First-principles data

crystal & symmetry & system & method & remark & calculated E$_g$ [eV] & observed \\
\hline
monoclinic NO$_2$ & No. 11 & - & rev-vdW-DF2 & - & 1.51 & - \\
monoclinic TiAlYSrO$_6$ & No. 4 & - & HSE06 & - & 4.89 & - \\
orthorhombic Ir$_2$CaO$_5$ & No. 62 & - & r2SCAN & - & 0.00 & - \\
CaB2C2 & P4/mbm & - & HSE06 & - & 0.00 & - \\
monoclinic Bi$_2$PoTe$_2$ & No. 12 & - & r2SCAN+rVV10 & without spin-orbit coupling & 0.44 & - \\
Mg2Cd3S5 & C2 & - & r2SCAN+rVV10 & - & 2.42 & - \\
CaMgTe2 & I-42d & - & HSE06 & - & 3.53 & - \\
orthorhombic HfGeAs$_2$ & No. 63 & spin-unpolarized & r2SCAN+rVV10 & - & 0.00 & - \\
tetragonal Ba$_2$Cs$_2$OTe$_2$ & No. 139 & - & GW (G0W0 from HSE06) & - & 4.49 & - \\
tetragonal Co$_3$FeLu$_4$C$_4$ & No. 115 & - & PBEsol & - & 0.00 & - \\
orthorhombic Pd$_2$CuRb$_2$S$_4$ & No. 63 & - & r2SCAN+rVV10 & - & 0.40 & - \\
monoclinic Pd$_3$TiSi$_3$ & No. 11 & - & r2SCAN & - & 0.00 & - \\
K2ZnH2O & Cmcm & - & HSE06 & - & 4.02 & - \\
Mn2Si & Fm-3m & - & HSE06 & - & 0.44 & - \\
rhombohedral GaCu$_2$ & No. 166 & spin-unpolarized & r2SCAN & - & 0.00 & - \\
triclinic Nb$_2$YO$_3$ & No. 2 & - & r2SCAN & - & 0.00 & - \\
Sr2CaH6 & P-62m & - & HSE06 & - & 4.15 & - \\
tetragonal InCoBaO$_4$ & No. 140 & - & r2SCAN+U & - & 2.47 & - \\
triclinic NiMgGe$_3$As$_4$ & No. 2 & - & r2SCAN+rVV10 & - & 0.00 & - \\
ThGaSi & P-4m2 & - & r2SCAN & - & 0.00 & - \\
Pb2OsO4 & P42/mbc & - & r2SCAN & - & 0.47 & - \\
orthorhombic IrCo$_2$Mn & No. 47 & - & r2SCAN & - & 0.00 & - \\
trigonal BiB$_4$N$_4$ & No. 147 & - & HSE06 & - & 0.00 & - \\
orthorhombic ScSbS$_3$ & No. 62 & - & r2SCAN+rVV10 & - & 1.64 & - \\
triclinic B$_2$TeS$_2$ & No. 2 & - & r2SCAN+rVV10 & - & 1.09 & - \\
SiO2 & I-42d & - & HSE06 & - & 7.71 & SiO2 (phase not stated): band gap 9.0 eV (indirect) \\
orthorhombic PON & No. 63 & - & DD-r2SCANH & - & 2.35 & - \\
monoclinic ZrSi$_2$S$_6$ & No. 15 & - & r2SCAN+rVV10 & - & 1.19 & - \\
triclinic WInBiSe$_5$ & No. 1 & - & r2SCAN+rVV10 & - & 0.31 & - \\
monoclinic PoTeSe & No. 11 & - & HSE06 with spin-orbit coupling & - & 0.00 & - \\
rhombohedral Sc$_2$Mn$_2$Zn$_6$Cd$_4$LuTl$_3$S$_{18}$ & No. 166 & - & r2SCAN & - & 1.46 & - \\
triclinic Sc$_2$Ge$_2$TeF$_{13}$ & No. 2 & - & HSE06 & - & 2.29 & - \\